Computed values

Ag$_2$SiO$_5$ (P2$_1$) by r2SCAN -> atomic volume 14 Å3/atom
V3Se4S2 (P-6m2) by r2SCAN+rVV10 -> atomic volume 20 Å3/atom
CuMnVSe4 (P4122) by r2SCAN+rVV10 -> atomic volume 20 Å3/atom
ordered CdTe$_{0.5}$Se$_{0.5}$ (R3m) by r2SCAN+rVV10 -> net spin moment 0.0 μB per atom
YSbSe (P4/nmm) by r2SCAN+D4 -> atomic volume 25 Å3/atom
TiMnH (P4/nmm), double counting: fixed, bands: r2scan, kelvin: 600 by r2SCAN+DMFT at 600 K with a fixed double counting, paramagnetic -> E$_g$ (DMFT, paramagnetic) 0.0 eV, maximum single-axis long-lived local moment of the paramagnetic phase from DMFT 0.87 Bohr magnetons, maximum DMFT instantaneous local moment √⟨m_z²⟩ 2.30 Bohr magnetons
Ti2V5Al (P4/mmm) by r2SCAN -> ρ 5.14 g cm⁻³, decomposition energy (negative if stable) 10 meV atom⁻¹, cohesion energy 4.72 eV atom⁻¹, density of states at the Fermi level 0.26 per eV per atom
MoCu$_2$O$_5$ (C2/m) by r2SCAN+U (remark: the magnetic order is undecided) -> net spin moment 0.1 μB per atom
BeHgSe$_2$ (P4$_1$2$_1$2) by r2SCAN+rVV10 -> calculated minimum direct energy gap 1.55 eV
AlCuYP (P4/nmm) by r2SCAN+rVV10 -> net spin moment 0.0 μB per atom
Mo4Fe4GeSi3 (Pmn21), (210) surface by r2SCAN -> electron work function 4.0 eV
WO$_4$B (C2/m) by r2SCAN+U (remark: the magnetic order is undecided) -> max. atomic moment 0.37 Bohr magnetons, magnetisation μ$_{0M}$ 0.16 T, E(lowest non-FM order) − E(FM) 1 meV per magnetic atom